Within PBEsol on HSE06 geometries, the Vac_{Si}–As_{Si} center in diamond cubic elemental silicon (Fd-3m) (charge 0, spin 1/2, about Cs symmetry, nucleus: Si with 4 Si at 2.35 to 2.36 Å, 3.83 Å from the atom with the most spin, mean of 2 alike) (remark: the isotropic part lacks core polarization) is found to have an isotropic ²⁹Si hyperfine parameter A_iso of -25.2 MHz and an A_dip(²⁹Si) (A∥ = A_iso + 2A_dip) of -4.27 MHz.